1. Be at the Σ3 (112)[11̄0] symmetric tilt grain boundary of bcc Mo, area per solute atom of 0.73 nm²: PBEsol (remark: the same calculation in r2SCAN missed its lab check) segregation energy at the most stable site, relative to a substitutional site in bulk Mo (negative = favorable segregation) -0.12 eV